| formula | symmetry | functional | theoretical band gap with SOC [eV] |
|---|---|---|---|
| Mg2Pd2Pt3 | C2/m | r2SCAN | 0.00 |
| Mg3Ag2Au | P4/mmm | r2SCAN | 0.00 |